Calculated properties

Na2Mg2AsP in P-4m2, No. 115 by TPSS → harmonic mean of the directional hole effective masses 0.310 mₑ